DFT results

At the DD-RSH-CAM with spin-orbit coupling level, Na4HgSb2 (#166) shows a computed bandgap of 1.4 eV. At the HSE06 hybrid DFT level, Ba2AlTaO6 (Fm-3m) shows a computed minimum direct energy gap of 5.18 eV. According to r2SCAN+rVV10, BaTcCl6 (#82) has a mass density of 3.38 g/cm³ and an atomisation energy per atom of 3.90 eV per atom. At the r2SCAN+rVV10 level, YbScAs (#139) (remark: the magnetic order is undecided) shows a total magnetic moment per atom of 0.2 μB/atom. At the r2SCAN meta-GGA level, 6H hexagonal perovskite Ba3SrTa2O9 shows a mass density of 6.74 g/cm³ and an atomisation energy per atom of 6.57 eV per atom. According to r2SCAN+rVV10, Ba2As (#164) has a mass density of 3.67 g/cm³, a formation energy with respect to competing phases of 75 meV/atom, an atomisation energy per atom of 3.57 eV per atom and a N(EF) of 0.48 per eV per atom. According to r2SCAN meta-GGA, CsCuSe3 (#15) has an O2 uptake by weight in the first reaction step of 1.4 %. According to r2SCAN meta-GGA, Lu3ScO6 (#148) has a computed bandgap of 4.8 eV. According to PBEsol+DMFT at 600 K, paramagnetic, ErCrTeO6 (P-31c) (remark: 4f moments left out; 4f levels left out) has a maximum DMFT instantaneous local moment √⟨m_z²⟩ of 3.07 μ_B, a largest long-time local moment (z component, paramagnetic DMFT) of 2.9 μ_B and a computed energy gap of the paramagnetic state from dynamical mean-field theory of 3.1 eV. At the r2SCAN meta-GGA level, FeIrO4 (Cmmm) shows a largest site-resolved magnetic moment of 3.72 μ_B, a magnetization of 0.58 T, an absolute spin polarisation at the Fermi level of 29 % and an energy by which FM order is favored over the best competing order of 5.2 meV per magnetic atom. At the r2SCAN meta-GGA level, Li4SrP2 (#166) shows a mass density of 2.36 g/cm³, a formation energy with respect to competing phases of -13 meV/atom and an atomisation energy per atom of 3.09 eV per atom. As measured, Li5SiN3 (cubic, Ia-3) has a density of 2.21 g/cm³ (X-ray). According to DFT (PBE), Li5SiN3 (C2/m) has a mass density of 2.18 g/cm³ and an atomisation energy per atom of 3.92 eV per atom. According to HSE06 hybrid DFT, Ce3Y4O12 (#1) has a computed minimum direct energy gap of 3.89 eV. At the r2SCAN+rVV10 level, AgZr3Te6 (R-3) shows a bulk modulus K of 42 GPa. According to DFT (PBE), ErNi4Hg (#216) (remark: 4f moments left out) has a total magnetic moment per atom of 0.0 μB/atom. According to PBEsol, Reuss's bound at 300 K, La4ThP3S2 (#139) has a bulk modulus in the Reuss approximation at 300 K calculated with the PBEsol functional of 88 GPa. According to r2SCAN meta-GGA, Rb2CaPbO4 (#12) has a formation energy of -1.8 eV per atom. According to a fit to the RPA's screening (on r2SCAN's bands), RbKBi2O4 (#5) has an inverse screening length of 1.26 Å⁻¹. At the DD-r2SCANH with spin-orbit coupling level, Hf2ZrO6 (#137) shows an energy by which the lowest direct gap exceeds the band gap with the DD-r2SCANH functional of 0.00 eV. At the r2SCAN meta-GGA level, NaBaTa2O6 (#123) shows a mass density of 7.88 g/cm³, a formation energy with respect to competing phases of 15 meV/atom, an atomisation energy per atom of 6.63 eV per atom and a N(EF) of 0.18 per eV per atom. At the r2SCAN meta-GGA level, SrSiB2N4 (#159) shows a computed minimum direct energy gap of 3.32 eV. At the DFT (PBE) level, MoN2 (#194) shows a modulus of rigidity (G) of 207 GPa and a Young's modulus E of 512 GPa. According to HSE06+D3, SrBi2Se2S2 (#166) has a total magnetic moment per atom of 0.0 μB/atom. According to an optimally tuned hybrid with spin-orbit coupling, MgSeO3 (Pnma) has a computed bandgap of 6.6 eV.